Simulation summary

crystal, case, method, remark, result
(O2)_i in a-GaZnO (Ga:Zn = 2:1), "relative to O2 in the gas phase, Fermi level at the CBM, averaged over positions next to voids", HISS, "a learned potential made the glass; not checked against measurements, and a related check on crystals missed; without dispersion", "E_form, charge state 0 0.66 eV; E_form, charge state -1 -0.75 eV; E_form, charge state -2 -2.01 eV"
Ge atom occupying an Zr site in amorphous ZrB2, mean of the per-site values, r2SCAN, not checked against measurements; a learned potential made the glass; some hops differ from the host atom's; sites were chosen for an easy hop of the host's atom, binding energy of the solute–V_Zr pair at neighbouring sites (positive = bound) 0.15 eV
amorphous In-Zn oxide (In:Zn = 1:5), "O atom (bonded to 4 Zn; 3.31 Å from the defect) at an O vacancy holding two H (charge 0; as two H on metals; the missing O was bonded to 4 Zn; nearest metals Zn at 1.7 Å, Zn at 2.0 Å, Zn at 2.1 Å, Zn at 2.6 Å and In at 3.1 Å)", r2SCAN, such values missed their lab check; a learned potential made the glass, C_Q (e²qQ/h) of ¹⁷O 2.55 MHz; asymmetry parameter of the nuclear quadrupole interaction 0.25
non-crystalline SiO2 bearing 4.1 fluorine atoms per nm², "etch step (*O)3SiF + HF(g) → (*O)2SiF2 + *OH (HF breaking the Si-O back bond), site: Si, initial bonds: F 1.56 Å, O 1.61 Å, O 1.62 Å, O 1.64 Å, bond broken: 1.64 Å, cell area: 1.45 nm²", r2SCAN+rVV10, "one patch of a glass that a learned potential made; one site of one small amorphous model; the surface is metastable, as it has a lower form", Si-F distance at the transition state (a bond that the reaction forms) 1.87 Å; O-H distance at the transition state (a bond that the reaction forms) 1.15 Å; fluorine–hydrogen separation in the transition state for the bond that breaks 1.20 angstrom; silicon–oxygen separation in the transition state for the bond that breaks 1.81 angstrom; ν_imag(TS) (lower bound) 649 cm^-1